First-principles data

According to r2SCAN, Na8Se3O in Pm-3m (remark: doubtful: the cell and its end members may not have kept one structure) has an energy of mixing from Na2Se and Na2O in the Fm-3m structure of 76 meV/atom.